According to PBEsol, trigonal C3 Mo1 Ta3 W2 in P3m1, trigonal has a volume of 12.9 Å³/atom.